DFT results

Formula	Symmetry	Functional	Atomic volume [Å^3/atom]
Pd5AuSb	P4/mmm	MS-PBEl	16.8